DFT results

Rb2PdH2 (space group I4/mmm) was studied in r²SCAN, where its G_VRH equals 8.31 GPa, its E_VRH equals 21.40 GPa, its C11 equals 30.42 GPa, its C12 equals 13.79 GPa, its C13 equals 6.82 GPa and its C33 equals 34.90 GPa.

Within MACE-MPA-0 (machine-learned potential), Ga3NbZr4 (space group I4/mcm) is found to have a G_VRH of 51.18 GPa, an E_VRH of 132.3 GPa, a C11 of 190.1 GPa, a C12 of 78.05 GPa, a C13 of 59.05 GPa and a C33 of 183.7 GPa.